rock-salt YSb (Fm-3m) was studied in AM05+SOC, where its density of states within about 0.2 eV of the Fermi energy equals 0.154 states/eV per atom.
Within LDA, As4 Pt4 Zr3 (No. 121) (remark: doubtful: the gap is so narrow that the bands may be inverted) is found to have a hole effective mass m<sub>h</sub>* harmonically averaged over directions of 0.215 m_0.
Ba2 Nb1 O6 Ta1 (No. 123) was studied in r2SCAN, where its density of states within about 0.2 eV of the Fermi energy equals 0.259 states/eV per atom.
Within r²SCAN+D3(BJ), P4 Se3 (No. 166) is found to have a volume per atom of 19.8 Å3/atom.